Formula, Symmetry, Case, Theory, Bader charge of Os at the site nearest the fault plane [e], "d_min(Os–X) at the site nearest the fault plane, X = any neighboring atom [Å]", "net atomic charge of Os from Bader analysis, far from the fault [e]", Nearest-neighbor distance of Os far from the fault [Å], V_rel (far from the fault) [Å^3]
Cu, Fm-3m, Os on Cu's site at the top of the slip by 1/2[1-10] on (110), r²SCAN, -0.37, 2.399, -0.42, 2.555, 3.6